Computed values

monoclinic Cu$_{2}$GeHgSSeTe$_{2}$ (Cm), uniaxial strain ε = +2.4% along [001]
functional: hybrid DFT (HSE06)
remark: doubtful
computed E$_{g}$ (direct): 0.501 eV

LaPO3 (R3m), on the lattice of LaAsO3
functional: hybrid DFT (HSE06)
computed E$_{g}$ (direct): 4.637 eV

tetragonal Ag$_{2}$KSbSe$_{4}$ (I$\bar{4}$2m)
functional: hybrid DFT (HSE06)
computed E$_{g}$ (direct): 1.853 eV

NaCa2AsO (P4/mmm)
functional: DD-RSH-CAM
computed E$_{g}$ (direct): 1.868 eV

orthorhombic AgLaSeSrTe$_{2}$ (Cmcm)
functional: HISS+SOC
computed E$_{g}$ (direct): 2.080 eV
hole eff. mass (directional harmonic avg.): 0.410 m_e

rhombohedral Hg$_{2}$STe$_{4}$Zn$_{3}$ (R3m)
functional: HISS
computed E$_{g}$ (direct): 0.822 eV
hole eff. mass (directional harmonic avg.): 0.201 m_e

orthorhombic Bi$_{2}$GeO$_{5}$ (Cmc2$_{1}$), (001) plane strained biaxially by +3%, remaining dimensions unchanged
functional: hybrid DFT (HSE06)
computed E$_{g}$ (direct): 3.824 eV
experiment: Bi2GeO5 (orthorhombic, Cmc21): optical gap = 3.35 eV (powder, nanostructure, from absorption edge near 370 nm, nanosheet microflowers, UV-vis diffuse reflectance)

cubic Hf$_{3}$P$_{4}$Rh$_{4}$Ti (P$\bar{4}$3m)
functional: DD-r²SCANH
computed E$_{g}$ (direct): 1.779 eV